Compound	Symmetry	System	Theory	Bulk modulus [GPa]	observed
LiAg	Pm3̄m, No. 221	at the lattice parameters of ScAg	PET-OMat-S (machine-learned potential)	12	-
W	-	-	GGA-PBE	303	bulk modulus 310 GPa (bcc)